DFT results

Task: estimate the GGA-PBEsol result for the (010) surface of LiTaO3 in Cmcm (7.5 Å film).
Answer: average nearest-neighbour interatomic distance 1.857 Å, film thickness measured between the outermost atomic centers 6.028 Å and shortest interatomic distance 1.778 Å